Relaxed structures from a DFT study of one Cl atom on free-standing monolayer h-BN with a six-atom hole (one ring) whose 6 rim atoms each carry one H

They can include metastable forms, forms that only their symmetry keeps from distorting, and reference structures, such as a clean host or a free molecule. Many lattices were held, and may come from another functional. Learned potentials proposed many of the starting structures, and made any amorphous part.

A sheet (33 B, 1 Cl, 6 H and 33 N atoms, net moment 1 μB), relaxed in r2SCAN+rVV10:
73
Lattice="14.9898 0 0 -7.4949 12.9816 0 0 0 14" pbc="T T F"
H 13.203 1.03 5.782
N 3.751 0.727 6.243
H 1.488 0.864 6.204
B 2.525 1.458 6.241
N 8.739 9.367 6.244
B -4.992 10.092 6.241
B 7.493 10.063 6.241
H 7.49 11.258 6.204
N -4.946 11.508 6.231
H -5.818 12.012 6.236
B -3.742 12.257 6.24
N 6.251 0.72 6.293
B 5.004 1.443 6.27
B 7.498 1.437 6.342
N 2.507 2.884 6.275
N 5.003 2.884 6.271
N 7.502 2.881 6.341
B 1.252 3.614 6.326
B 3.755 3.608 6.266
B 6.252 3.603 6.295
N 3.753 5.048 6.258
N 6.252 5.043 6.281
N 8.749 5.042 6.34
N 1.255 5.056 6.29
B 0.004 5.774 6.322
B 2.502 5.77 6.26
B 5 5.766 6.262
B 7.499 5.763 6.295
B 9.998 5.767 6.341
N -2.497 7.212 6.309
N 0.001 7.214 6.283
N 2.499 7.21 6.253
N 4.999 7.205 6.258
N 7.497 7.204 6.271
N 9.995 7.206 6.294
B -3.746 7.931 6.284
B -1.247 7.933 6.288
B 1.25 7.931 6.268
B 3.747 7.927 6.26
B 6.247 7.923 6.266
B 8.746 7.924 6.27
N -3.744 9.368 6.253
N -1.248 9.373 6.272
N 1.247 9.371 6.283
N 3.742 9.364 6.29
N 6.249 9.366 6.274
B -2.498 10.095 6.259
B 0 10.093 6.288
B 2.495 10.088 6.323
B 4.989 10.088 6.326
N -2.491 11.537 6.253
N -0.001 11.536 6.309
B -1.248 12.258 6.284
N 8.744 0.716 6.393
N 0.004 2.952 6.428
B 8.747 3.603 6.382
N 11.245 5.049 6.392
N -1.249 5.062 6.401
B -2.497 5.775 6.372
N 2.486 11.53 6.402
N 4.939 11.5 6.43
B 1.244 12.254 6.373
B 9.99 1.433 6.49
H 0.013 1.952 6.548
N 10.001 2.879 6.468
B -1.24 3.626 6.502
B 11.248 3.611 6.489
H 5.81 11.992 6.548
B 3.734 12.24 6.503
N 11.225 0.707 6.634
N 12.494 2.904 6.634
B 12.5 1.436 6.769
Cl 13.575 0.816 8.218

A sheet (33 B, 1 Cl, 6 H and 33 N atoms, net moment 1 μB), relaxed in r2SCAN+rVV10:
73
Lattice="14.9898 0 0 -7.4949 12.9816 0 0 0 14" pbc="T T F"
H 13.525 0.883 5.741
H 5.845 12.029 5.711
N 11.263 0.748 5.833
B 12.494 1.478 5.843
N 6.279 9.382 5.849
H 7.528 11.278 5.77
N 4.975 11.527 5.811
B 10.011 1.467 5.918
N 10.018 2.905 5.946
N 12.515 2.899 5.944
B 6.275 7.938 5.933
N 3.774 9.385 5.923
B 5.023 10.082 5.869
B 7.527 10.084 5.865
N 2.518 11.559 5.918
B 3.747 12.291 5.861
N 8.769 0.741 5.973
B 7.521 1.462 6.037
N 7.523 2.903 6.034
B -1.22 3.629 6.031
B 8.77 3.625 5.991
B 11.266 3.627 5.959
N -1.223 5.072 6.032
N 6.275 5.065 6.037
N 8.772 5.066 5.993
N 11.27 5.067 5.988
B -2.47 5.789 6.01
B 5.026 5.784 6.042
B 7.524 5.783 5.998
B 10.022 5.787 5.99
N -2.468 7.23 6.023
N 2.528 7.229 6.035
N 5.026 7.225 5.982
N 7.524 7.225 5.961
N 10.022 7.228 5.997
B -3.717 7.949 6.018
B 3.775 7.943 5.982
B 8.774 7.944 5.975
B -1.219 7.951 6.041
B 1.278 7.951 6.034
N -3.715 9.387 6.047
N 1.28 9.394 6.008
N 8.767 9.39 5.966
B 0.029 10.115 6.034
B 2.525 10.113 5.953
N 0.028 11.557 6.034
B 1.27 12.28 5.976
N 6.277 0.74 6.097
N 5.029 2.904 6.134
N 0.027 2.961 6.125
B 3.782 3.628 6.149
B 6.276 3.624 6.071
N 1.281 5.072 6.108
N 3.779 5.067 6.097
B 0.029 5.789 6.065
B 2.528 5.788 6.084
N 0.03 7.232 6.05
N -1.218 9.393 6.054
B -4.963 10.112 6.055
B -2.468 10.114 6.075
N -2.462 11.556 6.117
B -1.219 12.278 6.086
N 3.78 0.745 6.213
B 5.032 1.463 6.151
H 0.026 1.955 6.157
N 2.534 2.903 6.206
B 1.277 3.63 6.155
N -4.918 11.525 6.156
H -5.789 12.027 6.191
B -3.714 12.274 6.171
B 2.555 1.477 6.264
H 1.522 0.881 6.358
Cl 5.335 11.741 8.289

A sheet (33 B, 1 Cl, 6 H and 33 N atoms, net moment 1 μB), relaxed in r2SCAN+rVV10:
73
Lattice="14.9898 0 0 -7.4949 12.9816 0 0 0 14" pbc="T T F"
H 13.476 0.87 5.736
H 7.472 11.27 5.733
H 5.797 12.024 5.719
N 11.212 0.74 5.785
B 9.959 1.459 5.838
B 12.442 1.469 5.803
B 6.223 7.929 5.839
N 3.722 9.377 5.837
N 6.227 9.375 5.786
B 4.97 10.075 5.813
B 7.474 10.075 5.799
N 4.924 11.52 5.787
N 2.467 11.551 5.835
B 3.696 12.283 5.811
N 6.224 0.732 5.929
N 8.717 0.733 5.864
B 7.469 1.454 5.899
N 4.976 2.896 5.948
N 7.471 2.895 5.898
N 9.966 2.897 5.862
N 12.462 2.891 5.874
B -1.273 3.622 5.93
B 6.224 3.616 5.916
B 8.718 3.617 5.884
B 11.213 3.619 5.881
N -1.276 5.064 5.929
N 3.726 5.058 5.934
N 6.223 5.056 5.899
N 8.72 5.057 5.889
N 11.217 5.059 5.903
B -2.522 5.781 5.916
B -0.023 5.781 5.941
B 2.476 5.78 5.933
B 4.974 5.776 5.901
B 7.472 5.775 5.884
B 9.969 5.778 5.897
N -2.521 7.222 5.919
N -0.022 7.224 5.929
N 2.475 7.221 5.905
N 4.973 7.217 5.867
N 7.472 7.216 5.861
N 9.97 7.219 5.898
B -3.769 7.941 5.911
B -1.271 7.943 5.925
B 1.226 7.942 5.911
B 3.722 7.935 5.87
B 8.721 7.935 5.875
N -3.767 9.378 5.918
N -1.27 9.385 5.924
N 1.228 9.386 5.894
N 8.715 9.38 5.864
B -5.014 10.102 5.917
B -2.52 10.105 5.93
B -0.023 10.106 5.908
B 2.473 10.105 5.859
N -2.514 11.548 5.943
N -0.024 11.549 5.9
B -1.271 12.27 5.926
B 1.218 12.272 5.868
N 3.727 0.737 5.987
H 1.468 0.87 6.048
B 2.503 1.467 6.013
B 4.979 1.455 5.956
H -0.024 1.947 6.009
N 2.482 2.893 5.995
N -0.024 2.953 5.986
B 1.226 3.622 5.984
B 3.729 3.618 5.96
N 1.229 5.064 5.955
N -4.969 11.517 5.967
H -5.84 12.021 5.99
B -3.765 12.266 5.97
Cl 5.175 11.681 8.281

A sheet (33 B, 1 Cl, 6 H and 33 N atoms, net moment 1 μB), relaxed in r2SCAN+rVV10:
73
Lattice="14.9898 0 0 -7.4949 12.9816 0 0 0 14" pbc="T T F"
H 13.527 0.883 5.709
H 5.846 12.029 5.714
N 11.263 0.748 5.812
B 12.494 1.477 5.817
H 7.528 11.277 5.8
N 4.976 11.528 5.813
B 3.747 12.291 5.847
N 8.768 0.74 5.949
B 10.01 1.466 5.899
N 10.018 2.904 5.931
N 12.514 2.898 5.92
B 11.266 3.626 5.943
B 6.275 7.937 5.933
N 3.774 9.384 5.914
N 6.28 9.382 5.861
B 2.525 10.112 5.934
B 5.023 10.083 5.871
B 7.527 10.084 5.885
N 2.518 11.558 5.899
B 7.521 1.461 6.011
N 7.523 2.902 6.011
B -1.22 3.627 6.004
B 6.276 3.623 6.046
B 8.769 3.624 5.976
N -1.223 5.07 6.006
N 6.275 5.064 6.017
N 8.772 5.064 5.986
N 11.269 5.065 5.976
B -2.47 5.788 5.992
B 0.029 5.787 6.034
B 5.026 5.783 6.019
B 7.524 5.783 5.989
B 10.021 5.786 5.985
N -2.469 7.229 6.004
N 0.03 7.23 6.019
N 2.527 7.228 6.007
N 5.025 7.224 5.969
N 7.524 7.224 5.962
N 10.022 7.226 5.996
B -3.717 7.948 6.01
B 1.278 7.949 6.004
B 3.775 7.942 5.965
B 8.773 7.943 5.98
B -1.219 7.95 6.016
N -3.715 9.386 6.04
N -1.218 9.392 6.028
N 1.28 9.393 5.981
N 8.767 9.389 5.979
B 0.029 10.114 6.006
N 0.028 11.556 6.005
B 1.27 12.279 5.952
N 6.276 0.739 6.068
B 5.031 1.462 6.124
H 0.025 1.953 6.128
N 5.028 2.903 6.104
N 0.026 2.959 6.095
B 1.277 3.628 6.123
B 3.781 3.626 6.117
N 1.281 5.07 6.072
N 3.778 5.066 6.065
B 2.527 5.787 6.052
B -4.963 10.11 6.059
B -2.468 10.112 6.057
N -2.463 11.555 6.097
B -1.22 12.277 6.06
N 3.78 0.744 6.196
B 2.557 1.476 6.247
N 2.534 2.901 6.177
N -4.917 11.524 6.16
H -5.788 12.025 6.206
B -3.713 12.273 6.161
H 1.525 0.882 6.353
Cl 5.322 11.788 8.291

A sheet (33 B, 1 Cl, 6 H and 33 N atoms, net moment 1 μB), relaxed in r2SCAN+rVV10:
73
Lattice="14.9898 0 0 -7.4949 12.9816 0 0 0 14" pbc="T T F"
H 0.001 1.973 5.75
H 1.495 0.886 5.789
H 13.497 0.885 5.793
B 2.526 1.488 5.842
B 12.465 1.488 5.845
N 2.508 2.916 5.832
N 12.484 2.916 5.833
N 0.001 2.979 5.77
B -1.25 3.646 5.815
B 1.252 3.646 5.815
N 3.75 0.756 5.909
N 6.249 0.754 5.911
N 8.743 0.754 5.914
N 11.242 0.755 5.913
B 5.003 1.476 5.905
B 7.496 1.476 5.916
B 9.989 1.476 5.907
N 5.002 2.92 5.905
N 7.496 2.92 5.937
N 9.99 2.92 5.906
B 3.755 3.643 5.888
B 6.249 3.642 5.948
B 8.743 3.642 5.948
B 11.237 3.643 5.888
N -1.253 5.088 5.859
N 1.255 5.088 5.86
N 3.753 5.085 5.929
N 11.239 5.085 5.928
B -2.499 5.805 5.918
B 0.001 5.804 5.876
B 2.501 5.805 5.92
N 0.001 7.245 5.916
B -1.247 7.965 5.948
B 1.25 7.965 5.949
B 0.001 10.127 5.936
N 0.001 11.57 5.92
B -1.246 12.291 5.924
B 1.248 12.291 5.927
N 6.249 5.085 6.013
N 8.743 5.085 6.012
B 4.999 5.805 6.01
B 9.993 5.805 6.007
N -2.498 7.245 5.972
N 2.5 7.245 5.975
N -1.247 9.406 5.953
N 1.25 9.406 5.956
B -2.496 10.126 6.01
B 2.498 10.126 6.015
N -2.49 11.568 5.965
N 2.492 11.568 5.971
B -3.741 12.286 5.999
B 3.743 12.286 6.007
B 7.496 5.805 6.085
N 4.998 7.245 6.099
N 9.994 7.245 6.095
B -3.742 7.963 6.072
B 3.744 7.963 6.076
N -3.74 9.4 6.126
N 3.742 9.4 6.132
N 7.496 7.246 6.24
N -4.938 11.536 6.158
N 4.94 11.536 6.171
B 6.237 7.958 6.276
B 8.755 7.958 6.273
B -4.98 10.124 6.29
B 4.982 10.125 6.299
H -5.798 12.046 6.279
H 5.799 12.047 6.293
N 6.227 9.393 6.513
N 8.765 9.394 6.508
B 7.497 9.923 7.062
Cl 7.5 11.643 7.782
H 7.499 9.332 8.25
